Calculated properties

At the PBE+D3(BJ) level, a two-dimensional structure of Sb₂Se₃ [Pnma] (layer count 1) shows an EA of 4.36 eV. As measured, Sb2Se3 (Pnma) has an electron affinity of 4.15 eV.
According to DFT-LDA, a (110)-oriented surface of GaP (t_film = 9.7 Å) has an EA of 4.58 eV. In the lab, it shows an electron affinity of 3.45 eV (single crystal, (110) face, cleaved surface, approximate preliminary value, photoemission).
According to PBEsol+D3, a two-dimensional structure of ordered Al₀.₇₅Ga₀.₂₅Te₀.₅Se₀.₂₅S₀.₂₅ (remark: doubtful) has an EA of 4.02 eV.
At the PBE+D3(BJ) level, a sheet of 3R-MoS2 [R3m] (1 layer) shows an EA of 4.16 eV. As measured, MoS2 (P63/mmc) has an electron affinity of 4 eV.
According to HSE06@PBE, a (010)-oriented surface of monoclinic O₂Zr [P2₁/c] (t_film = 10.5 Å) has an EA of 1.33 eV. In the lab, O2Zr (phase not stated) shows an electron affinity of 2.07 eV.
According to GGA-PBEsol, a (10-10)-oriented surface of AuO₂Sc [P6₃/mmc] (t_film = 5.6 Å) has an EA of 3.00 eV.
According to r2SCAN+D4, the (101) surface of Bi2O2Se [I4/mmm] (7.4 Å film) has an EA of 2.78 eV.
At the PBE+D3(BJ) level, a two-dimensional structure of ordered AlSe₀.₅S₀.₅ (remark: doubtful) shows an EA of 3.99 eV.
At the WC level, the (010) surface of ZrTiO4 [P21/m] (3.6 Å film) shows an EA of 4.09 eV.
According to GGA-PBE, a two-dimensional structure of SeTeZr [R3m] (2-layer) has an EA of 5.21 eV.
According to PBE0@PBE, a two-dimensional structure of 4H-I₂Pb (layer count 1) has an EA of 3.27 eV.
According to rev-vdW-DF2, a sheet of Sn2Ge2Se3Te [Pm] (1 layer) (remark: doubtful) has an EA of 3.77 eV.
At the HSE level, a (001)-oriented surface of tetragonal chalcocite (Cu₂S) (t_film = 10.4 Å) shows an EA of 3.09 eV. When Cu2S (phase not stated) is measured, the electron affinity is 4.4 eV.
At the r²SCAN level, a (11-20)-oriented surface of ordered InP₀.₅As₀.₅ [R3m] (t_film = 4.2 Å) shows an EA of 3.52 eV.
According to DFT-LDA, a two-dimensional structure of tetragonal OSn (2-layer) has an EA of 3.63 eV. In the lab, OSn (P4/nmm) shows an electron affinity of 3.8 eV (printed film about 4 nm thick, UPS).
According to DFT-LDA, a two-dimensional structure of 2H β-GaSe (4-layer) has an EA of 4.50 eV. When GaSe (phase not stated) is measured, the electron affinity is 3.35 eV.
At the GGA-PBEsol level, a (11-20)-oriented surface of ordered Hg₀.₂₅Cd₀.₅Zn₀.₂₅O [P3m1] (t_film = 5.2 Å) shows an EA of 4.69 eV.
At the DFT-LDA level, a two-dimensional structure of HfSe₆SnZr [Cm] (2-layer) shows an EA of 5.70 eV.
According to BLYP, a (001)-oriented surface of rock-salt NY (t_film = 14.6 Å) has an EA of 2.35 eV.
According to GGA-PBEsol, a two-dimensional structure of MoSTe (remark: doubtful) has an EA of 4.78 eV.
At the PBE+D3(BJ) level, a (100)-oriented surface of orthorhombic Cu₂GeSe₃ [Imm2] (t_film = 4.0 Å) shows an EA of 4.11 eV.
At the PW91 level, a (010)-oriented surface of NbO₄Y [P2/c] (t_film = 10.8 Å) shows an EA of 3.93 eV.
At the r2SCAN+rVV10 level, a two-dimensional structure of PtS₂Se₂Sn [P2/m] (layer count 1) shows an EA of 4.83 eV.
At the GGA-PBEsol level, a (001)-oriented surface of Al₂Ga₂GeO₈ [C2/m] (t_film = 15.2 Å) shows an EA of 5.30 eV.
According to LAK, a (11-20)-oriented surface of ordered In₀.₅Ga₀.₅Sb [P3m1] (t_film = 8.9 Å) has an EA of 3.71 eV.
At the r²SCAN level, a two-dimensional structure of ordered TiS₁.₅Se₀.₅ [Cm] (layer count 1) shows an EA of 5.87 eV.
According to GGA-PBE, a (11-20)-oriented surface of ordered MgS₀.₅Se₀.₅ [R3m] (t_film = 8.3 Å) has an EA of 3.34 eV.
At the HSE06@PBE level, a (10-10)-oriented surface of hexagonal SeZn (t_film = 3.4 Å) shows an EA of 3.09 eV. Experiment gives SeZn (F-43m) an electron affinity of 4.09 eV (approximate value).
According to GGA-PBE, a (110)-oriented surface of AgCs₂F₆Y [Fm-3m] (t_film = 10.0 Å) has an EA of 3.28 eV.
At the HSE06+D3(BJ) level, a (010)-oriented surface of As₂Ga₃Sb [Imm2] (t_film = 12.5 Å) shows an EA of 3.73 eV.
According to GGA-PBE, a (010)-oriented surface of ferroelectric NNaO₂ (t_film = 5.4 Å) has an EA of 3.86 eV.
According to r²SCAN, a (010)-oriented surface of ordered Sb₂Se₁.₅Te₁.₅ [C2/m] (t_film = 8.3 Å) has an EA of 4.03 eV.